* SnP2S6 [R3]: r2SCAN+rVV10 reaction energy for loss of solid sulfur 0.40 eV per S atom, first-stage gravimetric sulfur release capacity 25.8 %
* ScInS3 [Cmc21]: r2SCANh (remark: the crystal is unstable) reaction energy for loss of solid sulfur 0.608 eV per S atom
* AgBiP2S6 [P-1]: r2SCAN+rVV10 reaction energy for loss of solid sulfur 0.51 eV per S atom, first-stage gravimetric sulfur release capacity 25.3 %
* Mg4HgS5 [I4/m]: DFT (r2SCAN) (remark: the crystal is unstable) reaction energy for loss of solid sulfur -0.22 eV per S atom
* tetragonal AgHg2AlS4 (silver mercury aluminum sulfide) [I-42m]: DFT (r2SCAN) (remark: the crystal is unstable) reaction energy for loss of solid sulfur 0.39 eV per S atom
* TiP2S6 [Fdd2]: r2SCAN+rVV10 reaction energy for loss of solid sulfur 0.41 eV per S atom, first-stage gravimetric sulfur release capacity 42.4 %
* tetragonal AgHg2GaS4 (silver mercury gallium sulfide) [I-42m]: DFT (r2SCAN) (remark: the crystal is unstable) reaction energy for loss of solid sulfur 0.41 eV per S atom
* chalcopyrite AgInS2 [I-42d]: DFT (r2SCAN) reaction energy for loss of solid sulfur 0.69 eV per S atom, first-stage gravimetric sulfur release capacity 4.5 %